arsenopyrite-type RuSbTe: calculated and measured properties

Density. Measurements give 8.87 g/cm³ (arsenopyrite type, 298 K, X-ray density). Calculations give 8.69 g/cm³ with optB86b-vdW, 8.7 g/cm³ with r²SCAN, 8.923 g/cm³ with GGA-PBEsol, 8.8 g/cm³ with r2SCAN+rVV10 and 8.82 g/cm³ with r2SCANh.

Band gap. In the lab it is 0.5 eV. Calculations give 0.91 eV with GW (G₀W₀@r2SCAN), 0.70 eV with r²SCAN, 0.63 eV with optB86b-vdW, 1.09 eV with HSE, 1.15 eV with r2SCANh, 1.36 eV with DD-RSH-CAM+SOC, 0.71 eV with r2SCAN+rVV10, 0.71 eV with vdW-DF3-opt2, 0.92 eV with G0W0 with spin-orbit coupling, 0.95 eV with evGW0, 0.72 eV with WC, 0.68 eV with LDA, 0.68 eV with GGA-PBEsol and 0.68 eV with GGA-PBE.